Calculated properties

compound & symmetry & system & functional & result & expt. \\
\hline
Cs2SrSiSe4 & P21/c & - & r2SCAN & crystal density 4.27 g cm⁻³; energy relative to competing phases 5 meV per atom; cohesion energy 3.72 eV atom⁻¹ & - \\
Ba$_2$NaNb$_4$O$_{12}$ & P4/mmm, No. 123 & - & r2SCAN & crystal density 5.54 g cm⁻³; energy relative to competing phases 23 meV per atom; cohesion energy 6.42 eV atom⁻¹; electronic DOS g(E$_F$) 0.17 per eV per atom & - \\
InLiSSe & F$\bar{4}$3m, No. 216 & - & r2SCAN+rVV10 & crystal density 4.87 g cm⁻³; energy relative to competing phases 29 meV per atom; cohesion energy 3.56 eV atom⁻¹ & - \\
Ca5Tm10H4O10F16 & P-3m1 & - & r2SCAN & crystal density 6.92 g cm⁻³; energy relative to competing phases 38 meV per atom & - \\
AlAsSi$_4$ & Pmn2$_1$, No. 31 & - & r2SCAN & crystal density 2.81 g cm⁻³; energy relative to competing phases 38 meV per atom; cohesion energy 4.36 eV atom⁻¹ & - \\
AlLi$_8$N & P3m1, No. 156 & spin-restricted & r2SCAN & crystal density 0.86 g cm⁻³; cohesion energy 2.37 eV atom⁻¹; electronic DOS g(E$_F$) 0.376 per eV per atom & - \\
Bi$_2$Se$_2$Te & R3m, No. 160 & - & r2SCAN & crystal density 7.25 g cm⁻³; energy relative to competing phases 1 meV per atom; cohesion energy 2.76 eV atom⁻¹ & Bi2Se2Te (tetradymite structure, R-3m): density = 7.94 g/cm³ (from X-ray cell) \\
CsNpO$_4$ & Pbcm, No. 57 & - & r2SCAN & crystal density 6.53 g cm⁻³; cohesion energy 5.36 eV atom⁻¹ & - \\
AsClZn$_2$ & I$\bar{4}$2d, No. 122 & - & r2SCAN+rVV10 & crystal density 4.38 g cm⁻³; energy relative to competing phases 45 meV per atom; cohesion energy 2.55 eV atom⁻¹ & - \\
B2AsP & Pmn21 & - & r2SCAN & crystal density 4.19 g cm⁻³; energy relative to competing phases 25 meV per atom; cohesion energy 4.93 eV atom⁻¹ & - \\
BaGe$_4$Ir$_4$ & I4/m, No. 87 & - & r2SCAN & crystal density 11.55 g cm⁻³; energy relative to competing phases 111 meV per atom; cohesion energy 5.54 eV atom⁻¹; electronic DOS g(E$_F$) 0.42 per eV per atom & - \\
Cr2TiO5 & C2/c & - & r2SCAN+U & crystal density 4.72 g cm⁻³; energy relative to competing phases 55 meV per atom & - \\
AsGePZn & Cc, No. 9 & - & r2SCAN & crystal density 4.79 g cm⁻³; energy relative to competing phases 3 meV per atom; cohesion energy 3.16 eV atom⁻¹ & - \\
In$_8$Pb$_2$Tl & I4/mmm, No. 139 & - & r2SCAN & crystal density 8.39 g cm⁻³; cohesion energy 2.43 eV atom⁻¹; electronic DOS g(E$_F$) 0.458 per eV per atom & - \\
Al$_3$Ga$_7$Li$_5$Sb$_5$Sn$_5$ & Pmm2, No. 25 & - & r2SCAN+rVV10 & crystal density 4.92 g cm⁻³; energy relative to competing phases 47 meV per atom; cohesion energy 3.11 eV atom⁻¹; electronic DOS g(E$_F$) 0.01 per eV per atom & - \\
ErNaO$_2$ & C2/c, No. 15 & - & r2SCAN & crystal density 7.03 g cm⁻³ & - \\